Simulation summary

Heusler ScAu2In
functional: PBEsol
net spin moment: 0.0 Bohr magnetons per atom

Zr2Ir2Cd (space group Immm, no. 71), (101)-oriented surface
functional: r2SCAN
surface energy per unit area: 1.7 J/m2

CuMg26O27 (space group I4/mmm, no. 139)
functional: r2SCAN
remark: the magnetic order is undecided
largest atom-resolved magnetic moment: 0.68 Bohr magnetons
net magnetization: 0.02 T

LaMg2Si2 (space group P4/mmm)
functional: r2SCAN
theoretical band-gap energy: 0.0 eV

ScAuGe (space group P63mc)
functional: r2SCAN
mass per unit volume: 9.33 g/cc
energy above the lowest-energy combination of other phases: -51 meV per atom
cohesive energy of the solid: 4.56 eV per atom
DOS at EF: 0.14 per eV per atom

Sc2Au (space group Pnma, no. 62), (102)-oriented surface
functional: LDA
E_vac − EF: 3.2 eV

CuAl2-type Mo2B, (211)-oriented surface
functional: r2SCAN+rVV10
surface energy per unit area: 3.4 J/m2

Mg26CrO27 (space group I4/mmm, no. 139)
functional: HSE06
theoretical band-gap energy: 2.9 eV

Ba2AgO2Cl (space group R-3m, no. 166)
functional: r2SCAN+rVV10
shear modulus G: 14 GPa
tensile modulus: 38 GPa

Sr2CuO2Br (space group R-3m, no. 166)
functional: r2SCAN+rVV10
mass per unit volume: 4.43 g/cc
cohesive energy of the solid: 4.83 eV per atom

ScAuSi (space group P-6m2, no. 187), (10-12)-oriented surface
functional: r2SCAN
surface energy per unit area: 1.4 J/m2

Zn16TeS15 (space group I-43m), (110) surface, another cut
functional: r2SCAN
surface energy per unit area: 0.9 J/m2

Sr2CuO2Cl (space group R-3m)
functional: r2SCAN+rVV10
formation energy per atom: -2.4 eV per atom